When an O atom (bonded to 1 In and 2 Ga at 1.89 to 2.10 Å) in low-density amorphous InGaZnO4 (5.24 g/cm³) (defect-free, quenched sample 7) is calculated with r2SCAN with semicore states (remark: such values missed their lab check; a learned potential made the glass), the C_Q (e²qQ/h) of ¹⁷O is 5.72 MHz.